First-principles data

Calculations on barium telluride (BaTe) (R-3m, #166) with r2SCAN+rVV10 yield a shear modulus of elasticity of 17 GPa and an E of 44 GPa.